monoclinic Pd4ZrHf3Ge4 in No. 8
functional: HSE
computed band gap: 0.0 eV

NiAgCu2Al6 in P3m1
functional: r²SCAN
c33: 259.4 GPa
c44: 60.53 GPa
Voigt-Reuss-Hill Poisson ratio ν_VRH: 0.266
longitudinal sound speed in the polycrystalline material: 6.411 km s⁻¹
polycrystalline shear wave velocity: 3.618 km s⁻¹
θ_D from the mean sound velocity: 486.1 K

La2Ag2Cu in C2/m
functional: PET-MAD-S 1.6 (machine-learned potential)
heat of formation: -0.2 eV per atom

chalcopyrite CuGaTe2 in I-42d, +1% uniaxial strain along [110], other dimensions held
functional: GW (G₀W₀@PBE)
computed minimum direct energy gap: 0.902 eV
experiment: CuGaTe2 (I-42d): band gap 1.24 eV (300 K, p-type)